First-principles data

When MgCuAl (space group Cmcm) is calculated with r2SCAN+D3(BJ), the N(E) within ~0.2 eV of EF is 0.264 states/eV per atom.

We ran LDA on La2AlPb (space group Amm2) and found that its N(E) within ~0.2 eV of EF is 1.035 states/eV per atom and its average vF is 2.329 10⁵ m/s.

We ran HSE06 on Ti2GaN (space group R-3m) (at 20 GPa) and found that its N(E) within ~0.2 eV of EF is 0.256 states/eV per atom and its average vF is 5.003 10⁵ m/s.

When BaMgSiSn2 (space group I-4m2) is calculated with MS2, the N(E) within ~0.2 eV of EF is 0.317 states/eV per atom.

When VRu3B (space group Pm-3m) is calculated with r2SCAN+rVV10, the N(E) within ~0.2 eV of EF is 0.489 states/eV per atom.

When ordered PdNiGe0.5Si0.5 (space group P4mm) is calculated with r2SCAN, the N(E) within ~0.2 eV of EF is 0.149 states/eV per atom.

We ran MS-PBEl on Au2CrO2 (space group P-3m1) (remark: doubtful) and found that its N(E) within ~0.2 eV of EF is 0.368 states/eV per atom.

When IrRhCu2 (space group P4mm) is calculated with r2SCAN, the N(E) within ~0.2 eV of EF is 0.788 states/eV per atom, the average vF is 3.265 10⁵ m/s, the polarization-averaged intraband plasma energy is 4.802 eV, the free-carrier plasma energy in the ab plane is 4.863 eV, the unscreened plasma frequency along c is 4.678 eV and the mean ρ0 × λ over crystal directions is 9.645 10⁻¹⁶ Ω m².

When VRuIrGa (space group F-43m) (at 4.5 GPa) is calculated with r2SCAN+rVV10, the N(E) within ~0.2 eV of EF is 0.661 states/eV per atom, the average vF is 1.825 10⁵ m/s, the spin polarization near EF is 97.21 % and the maximum local spin moment is 1.059 μB.

We ran r2SCAN on AuNiTe2 (space group R-3m) and found that its N(E) within ~0.2 eV of EF is 0.587 states/eV per atom, its average vF is 6.893 10⁵ m/s, its polarization-averaged intraband plasma energy is 6.578 eV, its free-carrier plasma energy in the ab plane is 6.863 eV, its unscreened plasma frequency along c is 5.967 eV and its mean ρ0 × λ over crystal directions is 8.914 10⁻¹⁶ Ω m².

When TaTi2InB (space group P4/mmm) is calculated with r2SCAN, the N(E) within ~0.2 eV of EF is 0.635 states/eV per atom, the polarization-averaged intraband plasma energy is 2.944 eV, the free-carrier plasma energy in the ab plane is 2.838 eV, the unscreened plasma frequency along c is 3.146 eV, the mean ρ0 × λ over crystal directions is 16.23 10⁻¹⁶ Ω m² and the ab-plane ρ × λ is 17.32 10⁻¹⁶ Ω m².

We ran LDA on BaHfBi2 (space group R-3m) and found that its N(E) within ~0.2 eV of EF is 0.244 states/eV per atom and its average vF is 6.081 10⁵ m/s.

We ran HSE06 on Mo2CrMn3 (space group R-3m) (+1% biaxial strain in the (0001) plane, other dimensions held) and found that its N(E) within ~0.2 eV of EF is 0.821 states/eV per atom, its total energy per atom referenced to zero strain is 0.643 meV per atom and its average in-plane stress (σxx + σyy)/2 (tensile > 0) is 2.911 GPa.

When ordered Hf0.5Zr0.5Rh3 (space group P4/mmm) (on the lattice of HfNbRh6) is calculated with HSE06, the N(E) within ~0.2 eV of EF is 0.531 states/eV per atom.

When NiLuZn (space group P-62m) is calculated with HSE06, the N(E) within ~0.2 eV of EF is 0.607 states/eV per atom.

We ran HSE06 on AlB2-type scandium diboride (space group P6/mmm) (+3% uniaxial strain along [0001]) and found that its N(E) within ~0.2 eV of EF is 0.236 states/eV per atom, its average vF is 7.245 10⁵ m/s, its total energy per atom referenced to zero strain is 10.81 meV per atom and its uniaxial stress σ (positive in tension) is 11.42 GPa.

When Au2Al (space group Fm-3m) is calculated with r2SCAN, the N(E) within ~0.2 eV of EF is 0.317 states/eV per atom, the average vF is 13.72 10⁵ m/s, the G_VRH is 18.99 GPa, the Young's modulus (Voigt–Reuss–Hill average) is 54.09 GPa, the c11 is 138.9 GPa and the c12 is 109.8 GPa.

When BaTiRuAs2 (space group I-4m2) is calculated with PBEsol, the N(E) within ~0.2 eV of EF is 0.529 states/eV per atom, the polarization-averaged intraband plasma energy is 3.392 eV, the free-carrier plasma energy in the ab plane is 3.986 eV, the unscreened plasma frequency along c is 1.654 eV, the mean ρ0 × λ over crystal directions is 18.73 10⁻¹⁶ Ω m² and the ab-plane ρ × λ is 13.71 10⁻¹⁶ Ω m².

When TaPtSe3Te (space group Cm) (-3.6% biaxial strain in the (100) plane, other dimensions held) is calculated with r2SCAN+D3(BJ) (remark: doubtful: the average over energy may be far from the value at the Fermi level itself, and can even change the other way), the N(E) within ~0.2 eV of EF is 0.532 states/eV per atom.

We ran r2SCAN+SOC on ScHfAu4 (space group P4/mmm) and found that its N(E) within ~0.2 eV of EF is 0.223 states/eV per atom.

We ran PBEsol on Ti2Rh (space group I4/mmm) and found that its N(E) within ~0.2 eV of EF is 0.480 states/eV per atom and its average vF is 4.055 10⁵ m/s.

We ran TPSS on β-tin (-3% uniaxial strain along [110]) and found that its N(E) within ~0.2 eV of EF is 0.475 states/eV per atom and its average vF is 12.65 10⁵ m/s.

We ran PBEsol on delafossite PtCoO2 (+2.4% biaxial strain in the (0001) plane, other dimensions held) (remark: doubtful: the average over energy may be far from the value at the Fermi level itself, and can even change the other way) and found that its N(E) within ~0.2 eV of EF is 0.165 states/eV per atom.

When Ir3Ga (space group P4/mmm) is calculated with SCAN, the N(E) within ~0.2 eV of EF is 0.649 states/eV per atom and the average vF is 5.097 10⁵ m/s.

We ran mBEEF on NbAu3 (space group P4/mmm) and found that its N(E) within ~0.2 eV of EF is 0.526 states/eV per atom and its average vF is 6.522 10⁵ m/s.

We ran r2SCAN+D3(BJ) on Sc3S4 (space group I4/mmm) and found that its N(E) within ~0.2 eV of EF is 0.267 states/eV per atom.

When NbRuO4 (space group Cmmm) is calculated with r2SCAN (remark: doubtful: the cells may be in different spin or electronic states, so their differences needn't come from the stated change), the N(E) within ~0.2 eV of EF is 0.607 states/eV per atom.

When InNiF6 (space group R-3) is calculated with PBEsol, the N(E) within ~0.2 eV of EF is 0.468 states/eV per atom, the spin polarization near EF is 99.99 % and the maximum local spin moment is 0.795 μB.

We ran TM on ordered Ti0.5Hf0.5S0.5Se1.5 (space group P3m1) (at 0.5 GPa) and found that its N(E) within ~0.2 eV of EF is 0.132 states/eV per atom.

We ran PBEsol on Co3Al2B2 (space group Cmmm) and found that its N(E) within ~0.2 eV of EF is 0.645 states/eV per atom, its G_VRH is 98.64 GPa, its Young's modulus (Voigt–Reuss–Hill average) is 254.8 GPa, its Poisson's ratio (Hill) is 0.292, its polycrystalline longitudinal sound velocity is 7.316 km s⁻¹ and its isotropic aggregate VS is 3.966 km s⁻¹.

When Nb3CrC4 (space group Pm-3m) (-2% biaxial strain in the (001) plane) is calculated with r2SCAN, the N(E) within ~0.2 eV of EF is 0.299 states/eV per atom, the spin polarization near EF is 1.75 %, the maximum local spin moment is 2.258 μB, the total energy per atom referenced to zero strain is 21.00 meV per atom and the average in-plane stress (σxx + σyy)/2 (tensile > 0) is -16.26 GPa.

When Ga3PSb2 (space group P3m1) (+1.5% shear strain between [0001] and [11-20]) is calculated with PBEsol, the N(E) within ~0.2 eV of EF is 0.050 states/eV per atom, the total energy per atom referenced to zero strain is 0.563 meV per atom and the shearing stress is 0.469 GPa.